Ru (0001), bare, reaction Ru(cymene)(chd) → C16H21Ru* + H* (by C-H scission; Ru(cymene)(chd) = (1,3-cyclohexadiene)(p-cymene)ruthenium), 1.01 nm² periodic slab model / rev-vdW-DF2//r2SCAN+rVV10 (remark: not checked against measurements) / reaction energy from the separated reactants to the adsorbed products: -2.90 eV
gaseous Fe(O2CH), name: (formato)iron / PBE0-D3(BJ)//ωB97X-D3(BJ) (remark: not checked against measurements; a ground state's spin is unsure) / vertical ionisation energy (VIE): 7.66 eV / adiabatic ionization potential: 7.43 eV / vertical EA: 0.84 eV / adiabatic EA: 0.96 eV
gas-phase dissociative ionization e⁻ + InH3(SMe2) → InH2(SMe2) + H⁺ + 2 e⁻ / PBE0-D3(BJ)//ωB97X-D3(BJ) (remark: not checked against measurements) / 0 K thermochemical limit for the reaction: 16.64 eV
gas-phase oxidative addition Ru(Me-amd)2(CO) + H2O → RuH(Me-amd)2(OH)(CO), Me-amd: N,N'-dimethylacetamidinate / ωB97X-D3(BJ) / internuclear distance R(O-H) of the ruptured bond in the reaction product: 3.33 angstrom / Mayer's bond order for the ruptured oxygen-hydrogen bond in the reaction product: 0.00 / d(Ru–O) of the new bond in the product: 1.99 angstrom / product Mayer bond order for the newly created Ru–O bond: 0.84 / d(Ru–H) of the new bond in the product: 1.56 angstrom / product Mayer bond order for the newly created Ru–H bond: 0.76
a-Ga-Zn-O (cation ratio Ga:Zn = 1:1), Zn atom (bonded to 4 O; 3.02 Å from the defect) at an O vacancy holding one H (charge +1; as H on metal; the missing O was bonded to 2 Ga and 2 Zn; nearest metals Zn at 1.8 Å, Zn at 2.0 Å, Ga at 2.5 Å, Zn at 3.0 Å and Ga at 3.0 Å) / r²SCAN (remark: such values missed their lab check; a learned potential made the glass) / ⁶⁷Zn C_Q: 24.8 MHz / quadrupolar asymmetry parameter ηQ: 0.35
reaction Ti(CH3C(CH2)CH3)CpCl2* → TiCpCl2* + CH3C(CH2)CH3* on Al-terminated Al3Ti(110) / harmonic transition-state theory on RPBE//rev-vdW-DF2 (remark: the barrier may be far too high, as the path may not begin at the reactant's lowest pose) / log10(kf/s⁻¹) at 200 °C: 13.0 / log10(kf/s⁻¹) at 300 °C: 13.1 / log10(kf/s⁻¹) at 400 °C: 13.1 / log10 of the backward rate constant in site⁻¹ s⁻¹ at 300 °C and unit coverages: -1.6
W (110), bare, reaction HfCp(NMe2)3 → Hf(C5H5)(NMe2)2* + NMe2* (HfCp(NMe2)3 = (cyclopentadienyl)tris(dimethylamido)hafnium) at a full inhibitor layer of butyl(dimethylamino)dimethylsilane (bound by SiMe2(nBu)(NMe2) → SiC8H20N* + ½ H2; 2.0 per nm²), A = 1.48 nm², P = 10 Pa / transition-state theory on optB88-vdW//r2SCAN+rVV10 (remark: not checked against measurements; from a constrained structure, not a true saddle; the final products' energy is unknown; with estimated vibrations) / common logarithm of the net per-site reaction rate in s⁻¹ at 150 °C, competition from other reactions ignored: -48.3 / common logarithm of the net per-site reaction rate in s⁻¹ at 250 °C, competition from other reactions ignored: -40.4 / common logarithm of the net per-site reaction rate in s⁻¹ at 350 °C, competition from other reactions ignored: -35.0
polar orthorhombic (Pca21) Hf0.5Zr0.5O2 with Gd on 6.25% of the cation sites, Ce on 3.12% of the cation sites and compensating vacancies on 1.56% of the O sites, stress-free, one quasi-random Zr15Hf14Gd2CeO63 cell / r²SCAN (remark: not checked against measurements) / mean optical dielectric constant: 4.89
hexagonal ZnO (P63mc) with H substituting for 6.25% of the O atoms (2.6×10²¹ cm⁻³), neutral impurities periodically arranged on sites of 3m symmetry, undoped crystal's r2SCAN cell dimensions, no spin-orbit interaction / HSE06 on r2SCAN geometries (remark: not checked against measurements; another form is close in energy, and other methods may prefer it; the Fermi level is uncertain) / EF − EC: 1.170 eV
fcc Al(111) under a thin melt-quenched SiO2 layer deposited with about 4 extra O atoms per nm², layer with 42 atoms nm⁻², mean of 2 structures, cell cross-section 111 Å² / r2SCAN + Boltzmann transport (remark: this method missed its lab check; a learned potential made the layer) / diffuse scattering fraction 1 - p (0 for specular scattering): 0.880 / slope of film resistivity versus inverse thickness per surface, thick-film limit: 8.33 μΩ cm nm
gas-phase dissociative electron attachment e⁻ + AlCl2(OPh) → AlCl(OPh) + Cl⁻ / PBE0-D3(BJ)//ωB97X-D3(BJ) (remark: not checked against measurements) / 0 K thermochemical limit for the reaction: 1.35 eV
gaseous ZrS2⁺, doublet, cation of: zirconium disulfide / ωB97X-D3(BJ) / zero-point vibrational energy (ZPVE): 0.066 eV
interstitial H in a stack of orthorhombic Hf0.5Zr0.5O2 between W(001) electrodes with 6.0 more O per nm², in the outermost atomic layer of the electrode at interface 1, areal density 7.5×10¹³ cm⁻² / r²SCAN (remark: one site in one model) / length of the shortest bond formed by the H atom, with W: 1.86 angstrom / Bader partial charge of H: -0.47 e
gas-phase silylation reaction TiI₄ + Si₂H₆ → Ti(SiH₃)I₃ + SiH₃I / ωB97X-D3(BJ) / length of the reacting Ti–I bond in the first reactant: 2.49 angstrom / MBO of the reacting Ti–I bond in reactant 1: 1.33 / first reactant's Hirshfeld charge on titanium: 0.17 e / d(Si–Si) of the reacting bond in the second reactant: 2.33 angstrom / Si-Si Mayer bond order (reacting bond, second reactant): 0.95 / Si Hirshfeld charge (reaction site, second reactant): 0.2 e
gaseous MoO(OH), name: hydroxooxomolybdenum / B2GP-PLYP-D3(BJ)//ωB97X-D3(BJ) (remark: the doublet is spin-contaminated, so the true gap may differ much) / Eel(doublet) − Eel(quartet): 0.55 eV
short-circuited TiN(111)/wz-Al₀.₆₇Sc₀.₃₃N(0001)/TiN(111) heterostructure with each electrode terminated by its Ti plane, single-domain film of 6 cation layers, zigzag-chain ordering of the minority cation, abrupt interfaces, rocksalt TiN coherently strained to the film / RPBE on r2SCAN+rVV10 geometries (remark: the same calculation in r2SCAN+rVV10 missed its lab check; the electrode is strained by up to 5.6%; the film is so thin that its interfaces distort its middle; includes any change in the interface's bonding) / change in electron Schottky barrier height on polarization reversal (P away from minus toward the electrode): -1.30 eV
diamond cubic silicon, substitutional Cd impurity, charge 0, spin 1, about C3v symmetry, nucleus: Si with 3 Si at 2.31 to 2.34 Å and 1 Cd at 2.57 Å, with the most spin, mean of 3 alike / PBEsol on HSE06 geometries (remark: the ground state is unsure) / N↑ − N↓ in the atom's Voronoi cell: 0.204 electrons
a-In–Ga–Zn–O with cation ratio In:Ga:Zn = 1:1:4, O atom (bonded to 3 Zn; 3.75 Å from the defect) at an O vacancy holding one H (charge +1; as H on metal; the missing O was bonded to 1 In, 1 Ga and 2 Zn; nearest metals Ga at 1.9 Å, Zn at 2.0 Å, In at 2.5 Å, Zn at 2.6 Å and Zn at 3.3 Å) / HSE06 on r2SCAN geometries (remark: such values missed their lab check; a learned potential made the glass) / nuclear quadrupole coupling constant C_Q of ¹⁷O: -3.77 MHz
H⁻ formation from gaseous HfH₃ by electron-induced ion-pair dissociation, leaving HfH₂⁺ / r2SCAN-D4//ωB97X-D3(BJ) (remark: not checked against measurements) / 0 K thermochemical limit for the reaction: 9.59 eV
Sb-for-Si substitution at the CSL interface of tetragonal MoSi₂(110) and TiN(111) (Ti-terminated), one impurity atom per 0.71 nm², near-coincidence match of 4:9 surface cells, in-plane rotation 0.1°, misfit accommodated by straining TiN 0.9% and 0.6% / GGA-PBEsol (remark: the same calculation in r2SCAN missed its lab check; an idealized interface, with no sites tried inside the TiN; the conductor would break within itself first) / ΔW_sep per solute atom (Rice-Wang), solute on the TiN fracture surface, negative for embrittlement: -2.00 eV
Sb-doped ZnO (P63mc, 1.39% of Zn sites substituted, 5.9×10²⁰ cm⁻³), neutral impurities periodically arranged on sites of 3m symmetry, undoped crystal's r2SCAN cell dimensions, no spin-orbit interaction / LAK on r2SCAN geometries (remark: not checked against measurements; another form is close in energy, and other methods may prefer it; one dopant per cell can't show mixed charge states) / free-electron-to-donor ratio n/ND: 1
parallel bilayer of GaSe-type AlS on H-MoTe2 in AbA CaaC stacking, sites labeled bottom to top, uppercase for anions and lowercase for cations, strained to the same lattice parameter / rev-vdW-DF2 (remark: not checked against measurements; sensitive to the choice of valence shells) / energy relative to AbA BccB stacking: 9.79 meV per unit cell / interlayer separation measured between the facing planes of atoms: 3.385 angstrom
HfO₂ (polar orthorhombic Pca2₁) doped with Ba on 3.12% of the cation sublattice and charge-balanced by vacancies on 1.56% of O sites, polar-phase (111) in-plane lattice, ε∥ = -2%, this phase in its lowest-energy epitaxial orientation, single quasirandom Hf₃₁BaO₆₃ supercell / DFT-LDA (remark: not checked against measurements) / shortest cell edge in the pseudocubic setting: 4.942 angstrom / second-longest pseudocubic lattice parameter: 4.983 angstrom / longest pseudocubic lattice parameter: 5.158 angstrom
amorphous Al₂O₃ with 7.2 OH/nm², reaction C6H5FN* + H* → FC6H4NH2 at a full inhibitor layer of FC6H4NH2 (bound by FC6H4NH2 + OH* → C6H5NF* + H2O; 3.6 per nm²), 1.11 nm² periodic slab model / transition-state theory on optB88-vdW//r2SCAN+rVV10 (remark: r2SCAN+rVV10 missed its lab check on layers' densities and losses; one patch of a glass that a learned potential made; the loss may only thin the layer; the slab has a lower form) / common logarithm of the net per-site reaction rate in s⁻¹ at 150 °C, competition from other reactions ignored: 1.7 / common logarithm of the net per-site reaction rate in s⁻¹ at 250 °C, competition from other reactions ignored: 4.9 / common logarithm of the net per-site reaction rate in s⁻¹ at 350 °C, competition from other reactions ignored: 6.8 / common logarithm of the net per-site reaction rate in s⁻¹ at 450 °C, competition from other reactions ignored: 7.8
1L PtS₂ on 1L HfS₂ with parallel alignment and AbC-AbC stacking order, sites labeled bottom to top, uppercase for anions and lowercase for cations, strained to the same lattice parameter / rev-vdW-DF2 with spin-orbit coupling (remark: not checked against measurements) / valence band edge Ev relative to the upper vacuum level (at fractional position 0.27 along the line from Γ to K): -6.292 eV / contribution of layer 1 from the bottom to the valence band maximum: 19 % / contribution of layer 2 from the bottom to the valence band maximum: 81 % / EC(M) − E_vac,top: -5.523 eV / layer 1 character of the conduction-band minimum (bottom layer = 1): 99 % / layer 2 character of the conduction-band minimum (bottom layer = 1): 1 %
gaseous InOI⁻, doublet, anion of: iodooxoindium / ωB97X-D3(BJ) / zero-point vibrational energy (ZPVE): 0.047 eV
Σ5 (210)[001] symmetric tilt grain boundary in fcc Cu, tension normal to the boundary at 0 K, lateral lattice fixed, 30-site bicrystal, minimum width 3.6 Å, boundary spacing 12 Å, 520 eV cutoff / r²SCAN (remark: not checked against measurements; usually a few % past an instability) / maximum normal stress in a first-principles tensile test: 19.5 GPa
the reaction Cu(C2H5)* → Cu(C2H4)* + H* on Al-terminated θ-CuAl2(001) / RPBE//rev-vdW-DF2 (remark: this method puts whole depositions too far uphill) / reaction energy for separately adsorbed reactants and products: 0.36 eV
reactant complex of the gas-phase ligand exchange Al(CH3)2Cl + Al(CH3)2Cl → Al(CH3)Cl2 + Al(CH3)3, multiplicity = 1 / PW6B95-D3(BJ)//ωB97X-D3(BJ) (remark: not checked against measurements) / 298 K enthalpy referenced to the isolated reactants: -131.5 kJ/mol
CHCCCCH* dissociation into CHCCC* and CH* on Mo(110) / r2SCAN+rVV10//rev-vdW-DF2 (remark: the same calculation in rev-vdW-DF2 missed its lab check) / Ea from the adsorbed reactant: 0.53 eV
gaseous FeI2(CO)2, name: dicarbonyldiiodoiron / r2SCAN-D4//ωB97X-D3(BJ) (remark: not checked against measurements; a ground state's spin is unsure) / vertical ionisation energy (VIE): 8.36 eV / AIE (cation rearranges): 8.62 eV / adiabatic EA: 3.24 eV
a-InGaZnO₄ at a low density of 5.53 g/cm³, O atom (bonded to 2 In, 1 Ga and 1 Zn; 2.94 Å from the defect) at an O vacancy holding two H (charge +2; as one H on metal and a hydroxyl; the missing O was bonded to 2 In and 2 Zn; nearest metals In at 1.9 Å, In at 2.1 Å, Zn at 2.4 Å, Zn at 3.1 Å and Ga at 3.6 Å) / HSE06 on r2SCAN geometries (remark: such values missed their lab check; a learned potential made the glass; the sign means little, as η is near 1) / nuclear quadrupole coupling constant C_Q of ¹⁷O: 2.85 MHz